Computed values

When hexagonal CsMgCl3 (space group P63/mmc) (+1% biaxial strain in the (0001) plane) is calculated with GGA-PBE, the lowest zone-centre optic mode frequency (negative when imaginary) is 27.76 1/cm and the mean high-frequency relative permittivity is 2.591.